First-principles data

crystal & space group & system & method & surface energy γ [J/m²] \\
\hline
Zr5Pd5Cu2Au8 & P2/c & (100) surface & DFT-r2SCAN & 1.62 \\
Ga1 Li13 Nb14 O28 (01-12) & P-3, no. 147 & - & DFT-r2SCAN & 1.67 \\